Simulation summary

At the HSE06 on r2SCAN+rVV10 geometries level, a free-standing (001) slab of polar orthorhombic (Pca21) ZrO2 with 8 cation layers (polar direction c, 27 Å² surface cell with 1 H⁺ attached to the negative face and 1 OH⁻ to the positive face) (remark: not checked against measurements; sensitive to the arrangement of H; the k-mesh can miss a band edge) shows a χ (bulk CBM, P⁺ surface) of 2.08 eV and an EA (bulk band edge, negative polar face) of 1.85 eV.